First-principles data

AlHBr(ads) → AlBr(ads) + H(ads) on Al-terminated Al3Ta(110)
functional: harmonic transition-state theory on optB88-vdW//rev-vdW-DF2
remark: the same calculation in rev-vdW-DF2 missed its lab check on barriers
log10 k_f(200 °C) in s⁻¹: 7.0
log10 k_f(300 °C) in s⁻¹: 8.1
log10 k_f(400 °C) in s⁻¹: 8.9

amorphous SiO2 with 4.1 OH per nm², reaction O-H* + SiH3(NiPr2) → O-SiH3* + HNiPr2 (first ligand exchange), 1.45 nm² cell
functional: RPBE//r²SCAN+rVV10
remark: r2SCAN+rVV10 missed its lab check on barriers; one patch of a glass that a learned potential made; the reference surface relaxed to a lower form
activation barrier from the adsorbed state: 0.25 eV
ΔE‡ measured from the infinitely separated reactants: 0.58 eV
barrier for the back reaction of the adsorbed products: 0.36 eV
energetic span of the reaction path, desorption included (largest rise from any state to a later one): 0.58 eV

zirconium silicide Zr2Si in I4/mcm, zirconium vacancy defect (v_Zr)
functional: PBEsol + defect scattering theory
remark: not checked against measurements; it's magnetic in only some functionals
direction-averaged residual resistivity per atomic percent in the dilute limit: 81.8 μΩ cm per at.%

the aqueous cleavage of the Si-H bond of Si(SiH3)(OH)2-H (a cluster model of silicon) by water, 3 further explicit waters, in pure water, associative path
functional: LC-ωPBE-D3(BJ)/SMD//B3LYP-D4
remark: this method missed its lab check; the change with temperature is unreliable
lg(k/s⁻¹) per bond from Eyring theory in pure H2O at 80 °C: -3.0
lg(k/s⁻¹) per bond from Eyring theory in pure H2O at 160 °C: -1.7

pristine Ru(0001), reaction Hf(OtBu)4 → Hf(OtBu)3* + OtBu* (Hf(OtBu)4 = tetrakis(tert-butoxo)hafnium), 1.57 nm² cell, gas at 10 Pa
functional: transition-state theory on rev-vdW-DF2//r²SCAN+rVV10
remark: this method missed its lab check on sticking probabilities; a lower path may exist; crowded by its periodic images; the saddle may be that of another motion
log10 of the rate constant from the adsorbed state in s⁻¹ at 250 °C: 9.3

adlayer of IrCp on Ir(111), 1.61 nm² cell
functional: optB88-vdW//rev-vdW-DF2
remark: not checked against measurements
mean formation energy per adsorbate at 0.6 per nm², against Ir(s), CH4(g) and H2(g): 4.82 eV
mean formation energy per adsorbate at 1.2 per nm², against Ir(s), CH4(g) and H2(g): 4.91 eV
mean formation energy per adsorbate at 1.9 per nm², against Ir(s), CH4(g) and H2(g): 4.98 eV
mean formation energy per adsorbate at 2.5 per nm², against Ir(s), CH4(g) and H2(g): 5.03 eV
mean formation energy per adsorbate at 3.1 per nm², against Ir(s), CH4(g) and H2(g): 5.08 eV
mean formation energy per adsorbate at 3.7 per nm², against Ir(s), CH4(g) and H2(g): 5.22 eV

an isolated pair of neutral Mg and Pd atoms, lowest electronic state found, relative to the separate atoms
functional: scalar-relativistic r²SCAN
remark: not checked against measurements
two-body interaction energy at 1.1 Å separation: 58.35 eV
two-body interaction energy at 1.2 Å separation: 36.22 eV
two-body interaction energy at 1.3 Å separation: 22.27 eV
two-body interaction energy at 1.4 Å separation: 13.46 eV
two-body interaction energy at 1.5 Å separation: 7.842 eV
two-body interaction energy at 1.6 Å separation: 4.221 eV

amorphous InGaZnO4, O atom (bonded to 1 In, 1 Ga and 1 Zn; 3.86 Å from the defect) at interstitial H (charge -1; as H on metal; nearest metals In at 1.9 Å, In at 2.2 Å, Ga at 2.6 Å, Ga at 2.6 Å and Zn at 2.8 Å)
functional: HSE06 on r²SCAN geometries
remark: such values missed their lab check; a learned potential made the glass; usually not the lowest form at this charge
oxygen-17 quadrupolar coupling C_Q: 4.29 MHz